First-principles data

When a Rh atom occupying a Hf lattice site in ordered Hf₀.₅Zr₀.₅O₂ (Pc, No. 7) (total spin moment of 1 μB in the -4 charge state and 0 μB in the -5 charge state, with a metastable structure in the -4 charge state) is calculated with HISS (remark: it has rearranged away from the named sites; one charge is never the lowest (negative U); such values missed their lab check), the E_abs for electron photoemission to the conduction band from q = -5 (vertical) is 2.23 eV.
When an Ag atom occupying a Sn lattice site in rutile O₂Sn (P4₂/mnm, No. 136) (net magnetization 2 μB (q = -1), 1 μB (q = -2)) is calculated with HISS (remark: such values missed their lab check), the E_abs for electron photoemission to the conduction band from q = -2 (vertical) is 1.88 eV and the E_em for hole capture at q = -2 (vertical, if radiative) is 2.17 eV.
We ran DFT-r2SCAN on a N atom occupying an O lattice site in m-O₂Zr (O site in a shell of 3 Zr, mean radius 2.09 Å, charge states +3 and +2 with net moments of 0 μB and 1 μB respectively, the +3 state being metastable) (remark: one charge is never the lowest (negative U); a lower electronic state was found; the host also self-traps holes; such energies were too low in their lab check) and found that its vertical photoionization energy for hole emission from charge state +3 is 1.19 eV.
When S on O's site next to a vacancy of O in beta-Ga2O3 (C2/m) (on the O site with 3 Ga neighbours at a mean 1.91 Å and the O site with 3 Ga neighbours at a mean 1.91 Å, net spin 0 μB at charge +2 and 1 μB at charge +1, in a metastable form at charge +2) is calculated with DD-r²SCAN (remark: one charge is never the lowest (negative U); such values missed their lab check), the E_abs for electron photoemission to the conduction band from q = +1 (vertical) is 3.10 eV.
We ran HISS on a W–Si defect pair (W_Hf–Si_Hf) in monoclinic HfO₂ (P2₁/c, No. 14) (total spin moment of 2 μB in the -2 charge state and 1 μB in the -3 charge state, with a metastable structure in the -2 charge state) (remark: the pair isn't bound at some charges; such values missed their lab check) and found that its E_abs for electron photoemission to the conduction band from q = -3 (vertical) is 1.32 eV.
When a vanadium atom occupying a Ti lattice site in anatase O₂Ti (net magnetization 0 μB (q = +1), 1 μB (q = 0)) is calculated with DFT-r2SCAN (remark: such energies were too low in their lab check), the E_abs for electron photoemission to the conduction band from q = 0 (vertical) is 1.46 eV.
We ran HISS on a Cu atom occupying an Y lattice site in cubic O₃Y₂ (Ia3̄, No. 206) (Y site in a shell of 6 O, mean radius 2.28 Å, charge states +1 and 0 with net moments of 1 μB and 2 μB respectively, the +1 state being metastable) (remark: may be a broken-symmetry spin state; the host also self-traps holes; such values missed their lab check) and found that its vertical photoionization energy for hole emission from charge state +1 is 2.38 eV.
When a W atom occupying an In lattice site in zinc-blende InP (F4̄3m, No. 216) (net magnetization 2 μB (q = +1), 1 μB (q = 0)) is calculated with DFT-r2SCAN (remark: such energies were too low in their lab check), the E_abs for electron photoemission to the conduction band from q = 0 (vertical) is 0.14 eV and the E_em for hole capture at q = 0 (vertical, if radiative) is 0.89 eV.
When C on O's site next to interstitial Cu in alpha-quartz SiO2 (P3221) (net spin 1 μB at charge -2 and 0 μB at charge -3, in a metastable form at charge -3) is calculated with DFT-HSE06 (remark: one charge is never the lowest (negative U); an unsure charge correction; such energies were too low in their lab check), the E_abs for electron photoemission to the conduction band from q = -3 (vertical) is 2.28 eV and the E_em for hole capture at q = -3 (vertical, if radiative) is 5.55 eV.
We ran DFT-HSE06 on vanadium (V, which isn't a vacancy) on La's site in hexagonal La2O3 (P-3m1) (net spin 3 μB at charge -1 and 4 μB at charge -2, in a metastable form at charge -1) (remark: it has rearranged away from the named sites; such energies were too low in their lab check) and found that its E_abs for electron photoemission to the conduction band from q = -2 (vertical) is 1.76 eV.
When Zn on Ga's site next to a vacancy of Ga in InGaZnO4 (P2/m) (with its cations ordered, net spin 1 μB at charge -1 and 0 μB at charge -2) is calculated with HISS (remark: one charge is never the lowest (negative U); the spin is unsure; the pair isn't bound at some charges; such values missed their lab check), the E_abs for electron photoemission to the conduction band from q = -2 (vertical) is 2.90 eV and the E_em for hole capture at q = -2 (vertical, if radiative) is 1.15 eV.
When an O–vacancy defect pair (Oᵢ–V_Ge) in zinc-blende Si₀.₅Ge₀.₅ (ordered compound, not a random alloy, M_tot(q = -1) = 1 μB, M_tot(q = -2) = 0 μB) is calculated with DFT-r2SCAN (remark: the same atoms are lower as another defect; such energies were too low in their lab check), the E_abs for electron photoemission to the conduction band from q = -2 (vertical) is 0.25 eV and the E_em for hole capture at q = -2 (vertical, if radiative) is 0.53 eV.